- Mg impurity in a Σ7 [1̄11](321) symmetric tilt boundary of FCC Ir, substitutional at Ir site, 1.21 solute atoms/nm²: LAK + Landauer transport (remark: the same calculation in r2SCAN missed its lab check on pure metals' clean boundaries; may not be converged) additional specific resistance due to the solute 0.031 fΩ m², specific resistance 0.848 fΩ m², mean electron reflectance 62.6 %, area-normalized Landauer conductance 0.7378 ×10¹⁵ S/m²
- Mg at the Σ9 (114)[1-10] symmetric tilt grain boundary in bcc W, substituting for W, 2.35 solute atoms per nm²: PBEsol + SOC + Landauer transport (remark: the same calculation in r2SCAN missed its lab check on pure metals' clean boundaries; the functionals differ widely on the added resistance; may not be converged) additional specific resistance due to the solute 0.060 fΩ m², specific resistance 1.66 fΩ m², mean electron reflectance 57.3 %, area-normalized Landauer conductance 0.3449 ×10¹⁵ S/m²
- Sn at the Σ3(111)[11̄0] coherent twin boundary in fcc Rh, substitutional at Rh site, 5.33 solute atoms/nm²: r2SCAN + Landauer transport (remark: this method missed its lab check on pure metals' clean boundaries; the solute hardly binds there; the solute's site lies off the boundary plane; may not be converged) additional specific resistance due to the solute 0.309 fΩ m², specific resistance 0.383 fΩ m², mean electron reflectance 46.0 %, area-normalized Landauer conductance 1.201 ×10¹⁵ S/m²
- Ni at the Σ7 (321)[-111] symmetric tilt grain boundary in bcc Mo, substituting for Mo, 1.08 solute atoms per nm²: LAK + Landauer transport (remark: the same calculation in r2SCAN missed its lab check on pure metals' clean boundaries; may not be converged) additional specific resistance due to the solute 0.092 fΩ m², specific resistance 0.893 fΩ m², mean electron reflectance 50.6 %, area-normalized Landauer conductance 0.5665 ×10¹⁵ S/m²